In₂SeS in P3m1 was studied in r2SCAN and r2SCAN+rVV10, where its high-frequency dielectric constant ε∞ equals 6.40, its ionic contribution to the dielectric constant equals 3.20, its real part of the refractive index equals 2.53, its refractive index anisotropy (Δn) equals 0.256, its reflectivity below the band gap equals 0.188 and its electronic polarizability equals 19.8 Å³ per formula unit.
Sn₃GeO₅ in P2₁ was studied in HSE06, where its high-frequency dielectric constant ε∞ equals 5.23, its real part of the refractive index equals 2.29, its refractive index anisotropy (Δn) equals 0.071, its reflectivity below the band gap equals 0.153 and its electronic polarizability equals 20.7 Å³ per formula unit.
Sm₂MnTiO₆ in P2₁/c was studied in HSE06, where its high-frequency dielectric constant ε∞ equals 4.71, its real part of the refractive index equals 2.17, its refractive index anisotropy (Δn) equals 0.051, its reflectivity below the band gap equals 0.136 and its electronic polarizability equals 16.1 Å³ per formula unit.
half-Heusler VRuSb in F4̄3m was studied in HSE06, where its high-frequency dielectric constant ε∞ equals 21.9, its real part of the refractive index equals 4.68, its refractive index anisotropy (Δn) equals 0.000, its reflectivity below the band gap equals 0.420 and its electronic polarizability equals 11.3 Å³ per formula unit.